DFT results

[r2SCAN meta-GGA] LaAl(BO3)2 (R-3), at 600 K: frequency at 50% cumulative lattice thermal conductivity for 100 nm grains = 96 cm⁻¹, frequency at 90% cumulative lattice thermal conductivity for 100 nm grains = 429 cm⁻¹
[r2SCAN meta-GGA] YbBi2O4I (P4/mmm), temperature: 600 K: phonon thermal conductivity (κph) = 2.8 W m⁻¹ K⁻¹, lattice contribution to thermal conductivity in the isotopically pure limit = 2.8 W m⁻¹ K⁻¹, lattice thermal conductivity at a grain size of 100 nm = 2.4 W m⁻¹ K⁻¹, lattice thermal diffusivity αL = 1.3 mm²/s, CV/V = 2.18 MJ/(m³ K), Cv-weighted anharmonic phonon linewidth as % of frequency = 6.6
[r2SCAN+U] MnGa4O8 (C2/m) (remark: without LO-TO splitting): ω_max(Γ) = 788 cm⁻¹
[r2SCAN meta-GGA] BaIn2O4 (Pnma), temperature: 300 K: cutoff frequency for 50% of the phonon heat transport = 63 cm⁻¹, cutoff frequency for 90% of the phonon heat transport = 149 cm⁻¹
[r2SCAN meta-GGA] Ca2ZrSi4O12 (P21/m) (remark: without LO-TO splitting): ω_max(Γ) = 1136 cm⁻¹
[r2SCAN meta-GGA] Er3CuSnS7 (P63): ion-clamped dielectric constant = 7.15, lattice contribution to the static dielectric constant = 8.48, refractive index n = 2.67, birefringence magnitude = 0.006, reflectivity below the band gap = 0.208, αel = 40.2 Å³ per formula unit
[r2SCAN meta-GGA] HfMoP (P-62m): rms displacement of Hf along c at 298 K = 0.053 Å, root mean square atomic displacement (Hf, ⊥ c, 298 K) = 0.060 Å, rms displacement of Mo along c at 298 K = 0.054 Å, root mean square atomic displacement (Mo, ⊥ c, 298 K) = 0.048 Å, rms displacement of P along c at 298 K = 0.057 Å, root mean square atomic displacement (P, ⊥ c, 298 K) = 0.060 Å
[r2SCAN with spin–orbit coupling] In3AsTe3 (Cm) (remark: The undoped crystal's own electrons and holes change the coefficient by 10 μV/K or more up to 10¹⁸ per cm³ at 300 K, up to 10¹⁹ at 600 K and up to 10²⁰ at 900 K, and the second set's often at heavier doping and lower temperature too. Those values, of which some even have their sign reversed, hang on the gap, and on giving electrons and holes the same relaxation time. r2SCAN usually makes a gap too narrow. HSE06 gives these bands a gap of 0.37 eV): undoped Seebeck coefficient at 300 K in the density-of-states scattering model = -170 μV K⁻¹, undoped Seebeck coefficient at 600 K in the density-of-states scattering model = -99 μV K⁻¹, undoped Seebeck coefficient at 900 K in the density-of-states scattering model = -79 μV K⁻¹
[r2SCAN with spin–orbit coupling] ZrSnF6 (P2/c), p-type conduction: thermopower at 900 K for a doping level of 1e+18 cm⁻³ = 752 μV K⁻¹, thermopower at 900 K for a doping level of 1e+19 cm⁻³ = 553 μV K⁻¹, thermopower at 900 K for a doping level of 1e+20 cm⁻³ = 357 μV K⁻¹, thermopower at 900 K for a doping level of 1e+21 cm⁻³ = 175 μV K⁻¹
[r2SCAN meta-GGA] Hf3Si2 (P4/mbm), temperature: 600 K: cutoff frequency for 50% of the phonon heat transport = 80 cm⁻¹, cutoff frequency for 90% of the phonon heat transport = 121 cm⁻¹
[r2SCAN+rVV10] Cd2P2Se6 (R-3): average Cd vibrational frequency ωav = 84 cm⁻¹, average P vibrational frequency ωav = 374 cm⁻¹, average Se vibrational frequency ωav = 139 cm⁻¹
[r2SCAN and HSE06] Cu4PtO5 (P2/m): ion-clamped dielectric constant = 5.92, lattice contribution to the static dielectric constant = 2.33, refractive index n = 2.43, birefringence magnitude = 0.205, reflectivity below the band gap = 0.174, αel = 16.6 Å³ per formula unit
[r2SCAN meta-GGA] La2YInO6 (P21/c) (remark: without LO-TO splitting): ω_max(Γ) = 611 cm⁻¹
[r2SCAN meta-GGA] InS (Pnnm): ε(0) = 13.6
[r2SCAN+rVV10 and HSE06] GdOBr (P4/nmm): highest infrared-active longitudinal optical mode frequency = 576 cm⁻¹
[HSE06 with spin–orbit coupling] pyrite-type SnO2 (Pa-3), electrons: maximum power factor divided by relaxation time at 300 K = 1.8 ×10¹⁰ W/(m K² s), maximum power factor divided by relaxation time at 600 K = 5.0 ×10¹⁰ W/(m K² s), maximum power factor divided by relaxation time at 900 K = 9.0 ×10¹⁰ W/(m K² s)